When ScRh$_{2}$Al (Fm-3m) is calculated with r2SCAN, the formation energy per atom is -1.16 eV atom⁻¹. We ran r2SCAN shifted to the HSE06 gap + SOC on Mg$_{8}$Sn$_{3}$Ge (Pm-3m) and found that its static refractive index n(0) is 3.95, its ε$_{inf}$ is 15.6, its refractive index at a wavelength of 589 nm is 5.68, its lowest photon energy with direct absorption coefficient α$_{dir}$ ≥ 1 μm⁻¹ is 1.47 eV, its computed blueshift of the absorption onset from the bandgap is 1.24 eV and its lowest photon energy with direct absorption coefficient α$_{dir}$ ≥ 10 μm⁻¹ is 2.07 eV. When La6IrPt2Br3 (C2/m) is calculated with r2SCAN+rVV10, the Im ε$_{inter}$ at ħω = 3 eV is 5.9 and the Im ε$_{inter}$ at ħω = 5 eV is 8.1. We ran r2SCAN on Ag3Au5 (P-1) and found that its formation energy per atom is -0.06 eV atom⁻¹.